ωB97X-D3(BJ) run on gas-phase reaction Ru(chd)(CO)2 + SiH3NHSiH3 → RuH(N(SiH3)2)(chd)(CO)2, second reactant: a molecular model of an imide bridge; surface modeled: silicon nitride; chd: 1,3-cyclohexadiene (remark: the new group bends back onto the metal, which a surface may not allow; a species has a lower, rearranged form; an atom bridges the metal and another atom in the product) finished: ΔZPE_rxn = 0.6 kJ/mol